Crystal	Symmetry	Case	Functional	Remark	Result
(110)-oriented Nb5 Rh1 Ta4 surface	P4/mmm, no. 123	t_film = 9.2 Å	hybrid DFT (HSE06)	-	density of electronic states g(E) within roughly 0.2 eV on either side of the Fermi level 0.755 states/eV per atom
(112̄0)-oriented Ag1 Ir3 Sc4 surface	R3̄m, no. 166	t_film = 11.4 Å	DFT-LDA	-	density of electronic states g(E) within roughly 0.2 eV on either side of the Fermi level 0.560 states/eV per atom
Ag2 Au6 In1	C2/m, no. 12	-	EV93	doubtful	density of electronic states g(E) within roughly 0.2 eV on either side of the Fermi level 0.245 states/eV per atom
Pd1 Rh4	-	film, in (001) orientation,, slab thickness ca. 14 Å, Miller indices {110} in the underlying cubic lattice, Ir substitution at the outermost Rh positions	DFT (r2SCAN)	-	density of electronic states g(E) within roughly 0.2 eV on either side of the Fermi level 1.527 states/eV per atom
(100)-oriented Si2 W1 Zr2 surface	P4/mbm, no. 127	t_film = 6.7 Å	hybrid DFT (HSE06)	-	density of electronic states g(E) within roughly 0.2 eV on either side of the Fermi level 0.683 states/eV per atom
Mo2SeTe3	Pm	sheet, 2 layers	DFT-LDA	-	density of electronic states g(E) within roughly 0.2 eV on either side of the Fermi level 0.278 states/eV per atom
Au1 Ba1 Mg2 Zn1	I4mm, no. 107	-	DFT (PBEsol)	-	density of electronic states g(E) within roughly 0.2 eV on either side of the Fermi level 0.678 states/eV per atom
Ag3 Pt1	I4/mmm, no. 139	-	vdW-DF3-opt1	-	density of electronic states g(E) within roughly 0.2 eV on either side of the Fermi level 0.295 states/eV per atom; average Fermi velocity 9.197 10⁵ m/s
Ga2 Hf1 Pt4 Y1	P6̄m2, no. 187	-	hybrid DFT (HSE06)	-	density of electronic states g(E) within roughly 0.2 eV on either side of the Fermi level 0.401 states/eV per atom
(110)-oriented Al1 Ti2 Zn1 surface	P4/mmm, no. 123	t_film = 3.9 Å	DFT (r2SCAN)	-	density of electronic states g(E) within roughly 0.2 eV on either side of the Fermi level 1.598 states/eV per atom
(101̄1)-oriented Al7 In6 surface	R3̄m, no. 166	t_film = 9.5 Å	DFT (r2SCAN)	-	density of electronic states g(E) within roughly 0.2 eV on either side of the Fermi level 0.387 states/eV per atom
Ca3LaGe2	Pmc21	(110) surface, 12.7 Å film	r²SCAN+D3(BJ)-ATM	-	density of electronic states g(E) within roughly 0.2 eV on either side of the Fermi level 0.451 states/eV per atom
ScHf2N3	P-3m1	(10-10) surface, 11.0 Å film	mBEEF	-	density of electronic states g(E) within roughly 0.2 eV on either side of the Fermi level 0.257 states/eV per atom
BaMgAu	P4/nmm	-	hybrid DFT (HSE06)	-	density of electronic states g(E) within roughly 0.2 eV on either side of the Fermi level 0.611 states/eV per atom
Nb2MoCo	Fm-3m	(110) surface, 8.8 Å film	DFT-LDA	-	density of electronic states g(E) within roughly 0.2 eV on either side of the Fermi level 1.002 states/eV per atom; spin polarization around the Fermi energy 8.66 %; maximum site-projected spin moment 0.624 μB
(112̄0)-oriented B4 Y1 Zr1 surface	P6/mmm, no. 191	t_film = 8.0 Å	hybrid DFT (HSE06)	-	density of electronic states g(E) within roughly 0.2 eV on either side of the Fermi level 0.319 states/eV per atom
Sc2FeAl4Ge2	I4/mmm	(101) surface, 7.8 Å film	rev-vdW-DF2	-	density of electronic states g(E) within roughly 0.2 eV on either side of the Fermi level 0.641 states/eV per atom
Hf5PtZn4	P4/mmm	(101) surface, 9.7 Å film	DFT (PBEsol)	-	density of electronic states g(E) within roughly 0.2 eV on either side of the Fermi level 0.858 states/eV per atom
(010)-oriented Nb3 Pd1 surface	Cmmm, no. 65	t_film = 4.4 Å	hybrid DFT (HSE06)	-	density of electronic states g(E) within roughly 0.2 eV on either side of the Fermi level 0.599 states/eV per atom
(010)-oriented Au1 In1 Ni1 Sn1 surface	C2/m, no. 12	t_film = 4.1 Å	DFT (r2SCAN)	-	density of electronic states g(E) within roughly 0.2 eV on either side of the Fermi level 0.491 states/eV per atom
CaHg2	P6/mmm	(11-20) surface, 4.9 Å film	hybrid DFT (HSE06)	doubtful	density of electronic states g(E) within roughly 0.2 eV on either side of the Fermi level 0.527 states/eV per atom
(100)-oriented As2 Ca1 La2 surface	P4/mbm, no. 127	t_film = 12.0 Å	r²SCAN+D3(BJ)	-	density of electronic states g(E) within roughly 0.2 eV on either side of the Fermi level 0.563 states/eV per atom
(110)-oriented In4 Pd5 Zr1 surface	P4/mmm, no. 123	t_film = 4.7 Å	DFT (r2SCAN)	-	density of electronic states g(E) within roughly 0.2 eV on either side of the Fermi level 0.481 states/eV per atom
Ba1 Ca2 Sn1	Cmcm, no. 63	-	r²SCAN+SOC	-	density of electronic states g(E) within roughly 0.2 eV on either side of the Fermi level 0.356 states/eV per atom
Ba2As	I4/mmm	(100) surface, 9.8 Å film	HSEsol	-	density of electronic states g(E) within roughly 0.2 eV on either side of the Fermi level 0.556 states/eV per atom
(010)-oriented Au6 Bi1 Sn3 surface	Cmc2₁, no. 36	t_film = 10.8 Å	DFT (PBEsol)	doubtful	density of electronic states g(E) within roughly 0.2 eV on either side of the Fermi level 0.292 states/eV per atom
(100)-oriented As2 Ca1 Y2 surface	P4/mbm, no. 127	t_film = 3.9 Å	optB88-vdW	-	density of electronic states g(E) within roughly 0.2 eV on either side of the Fermi level 1.466 states/eV per atom
(100)-oriented As2 Ni7 Te1 surface	I4/mmm, no. 139	t_film = 7.6 Å	DFT (r2SCAN)	-	density of electronic states g(E) within roughly 0.2 eV on either side of the Fermi level 0.741 states/eV per atom
(100)-oriented Ce1 Os2 Si2 surface	I4/mmm, no. 139	t_film = 4.2 Å	DFT (PBEsol)	doubtful	density of electronic states g(E) within roughly 0.2 eV on either side of the Fermi level 1.022 states/eV per atom
(001)-oriented Al8 Co1 Cu2 surface	C2/m, no. 12	t_film = 5.0 Å	hybrid DFT (HSE06)	-	density of electronic states g(E) within roughly 0.2 eV on either side of the Fermi level 0.308 states/eV per atom
Fe5 Si1	P4/mmm, no. 123	-	DFT (PBEsol)	doubtful: it relaxed to a cell whose proportions differ from the given one's by over 8%	density of electronic states g(E) within roughly 0.2 eV on either side of the Fermi level 1.042 states/eV per atom; spin polarization around the Fermi energy 41.51 %; maximum site-projected spin moment 2.376 μB
(101̄1)-oriented Ni3 Pd2 surface	R3̄m, no. 166	t_film = 4.5 Å	vdW-DF2	-	density of electronic states g(E) within roughly 0.2 eV on either side of the Fermi level 1.853 states/eV per atom; spin polarization around the Fermi energy -59.92 %; maximum site-projected spin moment 0.786 μB